Calculations on the gas-phase dissociative ionization e⁻ + RhMe(CO)3 → Rh(CO)3 + CH3⁺ + 2 e⁻ with ωB97M-V//ωB97X-D3(BJ) (remark: not checked against measurements) yield a 0 K thermochemical limit for the reaction of 12.15 eV.
With r²SCAN-D4//ωB97X-D3(BJ), we obtain for the gas-phase dissociative ionization e⁻ + InMe3(NHMe2) → InMe3⁺ + HNMe2 + 2 e⁻ (remark: not checked against measurements) a 0 K thermochemical limit for the reaction of 8.58 eV.
Calculations on the S⁻ + CH⁺ ion-pair channel of gas-phase HCS under electron impact with r²SCAN-D4//ωB97X-D3(BJ) (remark: not checked against measurements) yield a 0 K thermochemical limit for the reaction of 15.11 eV.
With CCSD(T)//ωB97X-D3(BJ), we obtain for the gas-phase DEA channel Sb(CF3)Cl2 + e⁻ → SbCl2⁻ + CF3 (remark: not checked against measurements; a ground state's spin is unsure) a 0 K thermochemical limit for the reaction of 0.40 eV.
With B2GP-PLYP-D3(BJ)//ωB97X-D3(BJ), we obtain for dissociative electron capture by AlS to give Al + S⁻ in the gas phase (remark: not checked against measurements) a 0 K thermochemical limit for the reaction of 2.14 eV.
Calculations on the gas-phase dissociative ionization e⁻ + ZrCl4(PMe3) → ZrCl4⁺ + PMe3 + 2 e⁻ with B2GP-PLYP-D3(BJ)//ωB97X-D3(BJ) (remark: not checked against measurements) yield a 0 K thermochemical limit for the reaction of 12.47 eV.
Calculations on the O⁻ + CrOF2⁺ ion-pair channel of gas-phase CrO2F2 under electron impact with CCSD(T)//ωB97X-D3(BJ) (remark: not checked against measurements; some of this molecule's thresholds have a large triples correction; spin-contaminated) yield a 0 K thermochemical limit for the reaction of 14.29 eV.
With r²SCAN-D4//ωB97X-D3(BJ), we obtain for the gas-phase dissociative electron attachment e⁻ + TaMeCl3 → TaMeCl2 + Cl⁻ (remark: not checked against measurements; a ground state's spin is unsure) a 0 K thermochemical limit for the reaction of 1.14 eV.
With r²SCAN-D4//ωB97X-D3(BJ), we obtain for the gas-phase dissociative electron attachment e⁻ + TiCl4(NMe3) → TiCl4⁻ + NMe3 (remark: not checked against measurements) a 0 K thermochemical limit for the reaction of -1.78 eV.
With PBE0-D3(BJ)//ωB97X-D3(BJ), we obtain for the gas-phase dissociative electron attachment e⁻ + MoCl4(NEt2) → MoCl4 + NEt2⁻ (remark: not checked against measurements) a 0 K thermochemical limit for the reaction of 1.22 eV.
With PBE0-D3(BJ)//ωB97X-D3(BJ), we obtain for the electron-attachment-induced cleavage of vapor-phase ZrCl3(OAc) into neutral ZrCl2(OAc) and the atomic chlorine anion (remark: not checked against measurements) a 0 K thermochemical limit for the reaction of 1.15 eV.
Calculations on the electron-attachment-induced cleavage of vapor-phase LaOBr into neutral LaBr and the atomic oxygen anion with CCSD(T)//ωB97X-D3(BJ) (remark: not checked against measurements; a ground state's spin is unsure) yield a 0 K thermochemical limit for the reaction of 6.38 eV.
Calculations on the gas-phase dissociative ionization e⁻ + i-Si4H10 → SiH(SiH3)2 + SiH3⁺ + 2 e⁻ with CCSD(T)//ωB97X-D3(BJ) (remark: not checked against measurements) yield a 0 K thermochemical limit for the reaction of 11.24 eV.
Calculations on electron-impact cracking of Ni(CO)3(NH3) gas to Ni(CO)2(NH3)⁺ + CO + 2e⁻ with r²SCAN-D4//ωB97X-D3(BJ) (remark: not checked against measurements; the double hybrid and the other functionals disagree) yield a 0 K thermochemical limit for the reaction of 8.65 eV.
Calculations on the gas-phase dissociative electron attachment e⁻ + GeMeEt → GeEt⁻ + CH3 with ωB97M-V//ωB97X-D3(BJ) (remark: not checked against measurements) yield a 0 K thermochemical limit for the reaction of 1.97 eV.
With B2GP-PLYP-D3(BJ)//ωB97X-D3(BJ), we obtain for the gas-phase dissociative electron attachment e⁻ + SiMe2(iBu) → SiMe(iBu) + CH3⁻ (remark: not checked against measurements) a 0 K thermochemical limit for the reaction of 2.72 eV.
Calculations on the gas-phase dissociative electron attachment e⁻ + IrCp(C2Me2)(CO) → IrCp(CO)⁻ + MeC≡CMe (C2Me2: 2-butyne) with B2GP-PLYP-D3(BJ)//ωB97X-D3(BJ) (remark: not checked against measurements) yield a 0 K thermochemical limit for the reaction of 1.00 eV.
With B2GP-PLYP-D3(BJ)//ωB97X-D3(BJ), we obtain for the gas-phase electron-impact dissociative ionization NbOBr2 + e⁻ → Br⁺ + NbOBr + 2e⁻ (remark: not checked against measurements) a 0 K thermochemical limit for the reaction of 15.95 eV.
With CCSD(T)//ωB97X-D3(BJ), we obtain for the dissociative ionization channel Sn(allyl)(g) + e⁻ → Sn(g) + allyl⁺(g) + 2 e⁻ (remark: not checked against measurements; an atom's spin-orbit lowering may be too small) a 0 K thermochemical limit for the reaction of 10.13 eV.
With ωB97M-V//ωB97X-D3(BJ), we obtain for the H⁻ + SnH2Br⁺ ion-pair channel of gas-phase SnH3Br under electron impact (remark: not checked against measurements) a 0 K thermochemical limit for the reaction of 10.07 eV.
With ωB97M-V//ωB97X-D3(BJ), we obtain for the gas-phase ion-pair formation e⁻ + NEt2 → NEt⁺ (rearranged) + C2H5⁻ + e⁻ (parent molecule: diethylaminyl radical) (remark: not checked against measurements) a 0 K thermochemical limit for the reaction of 10.27 eV.
Calculations on the gas-phase electron-impact dissociative ionization Mo(CO)(NO) + e⁻ → NO⁺ + Mo(CO) + 2e⁻ with B2GP-PLYP-D3(BJ)//ωB97X-D3(BJ) (remark: not checked against measurements; a ground state's spin is unsure; spin-contaminated) yield a 0 K thermochemical limit for the reaction of 12.18 eV.
Calculations on the gas-phase dissociative electron attachment e⁻ + 4-NCC6H4NH2 → C7H5N2⁻ (SMILES N#Cc1ccc([NH])cc1) + H (parent molecule: 4-aminobenzonitrile) with ωB97M-V//ωB97X-D3(BJ) (remark: not checked against measurements) yield a 0 K thermochemical limit for the reaction of 1.55 eV.
Calculations on the gas-phase electron–MoClBr4 collision process yielding the MoBr4⁺ fragment ion, a neutral Cl atom and 2 free electrons with B2GP-PLYP-D3(BJ)//ωB97X-D3(BJ) (remark: not checked against measurements) yield a 0 K thermochemical limit for the reaction of 10.15 eV.